Simulation summary

## NiAuBi3 [#11]
r²SCAN results
remark: without LO-TO splitting
highest phonon wavenumber at q = 0 (without LO–TO splitting): 204 cm⁻¹

## GaAlN2 [#123], -2% biaxial strain in the (100) plane
GGA-PBEsol results
calculated band gap: 1.25 eV

## CoMo3 [#71]
r²SCAN results
wavenumber of the lowest-lying optical phonon at the Brillouin zone centre (negative if imaginary): 155.8 cm⁻¹

## VO3 [#166]
r²SCAN results
remark: doubtful
average nearest-neighbor distance ⟨dNN⟩: 1.835 Å
mean distance between the vanadium site and the 6 closest atoms: 1.835 Å

## Mg2PAt [I-42d]
GGA-PBEsol results
cell volume per atom: 31.1 Å³ per atom

## Ca2PdIn [#123]
r²SCAN results
remark: without LO-TO splitting
highest phonon wavenumber at q = 0 (without LO–TO splitting): 211 cm⁻¹

## Ti6CuSn2 [#189]
HSE results
density of states within about 0.2 eV of the Fermi energy: 0.699 states/eV per atom

## CuHg2GaSeS3 [#1]
GGA-PBEsol results
cell volume per atom: 22.3 Å³ per atom

## powellite (calcium molybdenum oxide), +1% biaxial strain in the (001) plane
r²SCAN results
wavenumber of the lowest-lying optical phonon at the Brillouin zone centre (negative if imaginary): 117.7 cm⁻¹
average ε∞: 3.716
long-wavelength index of refraction (isotropic average): 1.928
refractive index difference ne − no: 0.000
experimental value: unstrained CaMoO4 (powellite, I41/a): size of the birefringence = 0.011 (at 589 nm); unstrained CaMoO4 (powellite, tetragonal, I41/a): refractive index = 1.974 (at 589 nm)

## B4PAs2Sb [#25]
PET-OMAD-S (machine-learned potential) results
θD from elastic constants: 603.8 K

## Sn3Zn3Te5Se [#8]
vdW-DF2 results
electron band mass: 0.18 m_0

## Na2YAgI2Br4 [#1]
HSE results
calculated band gap: 4.26 eV

## AgAuSrSnCl6 [R3]
r2SCAN+D3(BJ) results
electron band mass: 0.82 m_0

## Zr2Sn [#129]
r2SCAN+D3(BJ)-ATM+SOC results
calculated band gap: 0.00 eV

## HfNi4 [#87], on the lattice of TaNi4
GGA-PBEsol results
wavenumber of the lowest-lying optical phonon at the Brillouin zone centre (negative if imaginary): 161.5 cm⁻¹

## TeSe2 [#5]
PET-MAD-S 1.6+D3(BJ) (machine-learned potential) results
remark: doubtful: it relaxed to a cell whose proportions differ from the given one's by over 8%
heat of formation: -0.01 eV/atom

## Ba2AlGa3O8 [#1]
GGA-PBEsol results
electron band mass: 0.38 m_0

## InAl3PSb3 [Pmm2]
GGA-PBEsol results
remark: without LO-TO splitting
highest phonon wavenumber at q = 0 (without LO–TO splitting): 364 cm⁻¹

## Ga3P2As [#44]
GGA-PBEsol results
cell volume per atom: 20.9 Å³ per atom

## Ta4Ni7Ir [C2/m]
r²SCAN results
cell volume per atom: 13.2 Å³ per atom

## Lu3CuO6 [#2]
N12 results
calculated band gap: 0.43 eV

## Hg2Ge2P3As [C2]
r²SCAN results
cell volume per atom: 23.1 Å³ per atom

## Hf2Au2CuZnAl2 [P-4m2]
PET-MAD-S 1.6 (machine-learned potential) results
heat of formation: -0.36 eV/atom

## Al4NP2Bi [#115]
GGA-PBEsol results
density of states within about 0.2 eV of the Fermi energy: 0.159 states/eV per atom
G_Hill: 26.56 GPa
E_VRH: 72.13 GPa
single-crystal elastic constant C11: 121.7 GPa
single-crystal elastic constant C12: 75.29 GPa
single-crystal elastic constant C13: 71.48 GPa